Computed values

DFT (PBEsol) gives Cr₆FeCo₅ [Immm, orthorhombic] an energy of formation of 0.19 eV per atom.
DFT-LDA gives Ca₇As₃O₂ [I4/mmm, tetragonal] an energy of formation of -1.84 eV per atom.
DFT (PBEsol) predicts that TiMn₂Mg [P4/mmm, tetragonal] (remark: doubtful) has an energy of formation of 0.17 eV per atom.
DFT-LDA gives MgLa₂Cu₃Al₄ [P-4m2, tetragonal] an energy of formation of -0.32 eV per atom.
r2SCAN+D3(BJ) predicts that As₂TeSeBr₂ [Cm, monoclinic] (remark: doubtful: it includes the strain energy of another functional's geometry) has an energy of formation of -0.21 eV per atom.
DFT (PBEsol) gives CoAu₄Cu₃ [Pmmm, orthorhombic] an energy of formation of 0.05 eV per atom.
r2SCAN meta-GGA gives WAlGe [I4mm, tetragonal] an energy of formation of -0.01 eV per atom.
r2SCAN meta-GGA gives Ca2LaAg2Ga7 [R-3m] an energy of formation of -0.45 eV per atom.
r2SCAN meta-GGA gives NbTi₂O₆ [P312, trigonal] an energy of formation of -3.10 eV per atom.
r2SCAN meta-GGA gives Ca₂NiN₂ [C2/m, monoclinic] an energy of formation of -0.73 eV per atom.
r2SCAN meta-GGA predicts that NpPt₂Ge₂ [I4/mmm, tetragonal] (remark: not the ground state; doubtful: it relaxed to a cell whose proportions differ from the given one's by over 8%) has an energy of formation of -0.72 eV per atom.
r2SCAN meta-GGA gives K₄CuCl₅ [R3m, rhombohedral] an energy of formation of -1.69 eV per atom.
SCAN+rVV10 predicts that SrPbCr₂O₈ [I-4m2, tetragonal] has an energy of formation of -2.13 eV per atom.
DFT (PBEsol) predicts that AuSnSb [P2₁3, cubic] has an energy of formation of -0.16 eV per atom.
MACE-MPA-0 (machine-learned potential) predicts that MgAlInHfO₆ [R3, rhombohedral] has an energy of formation of -2.83 eV per atom.
DFT-LDA gives Ag₅F₄I [I4/m, tetragonal] (remark: doubtful: it includes the strain energy of another functional's geometry) an energy of formation of -0.83 eV per atom.